When Ti₂GeC MAX phase is calculated with HSE, the isotropic shear modulus is 120 GPa, the isotropic Young's modulus is 293 GPa, the isotropic Poisson's ratio is 0.219, the elastic constant C11 is 320 GPa, the elastic constant C12 is 89.5 GPa and the elastic constant C13 is 105 GPa.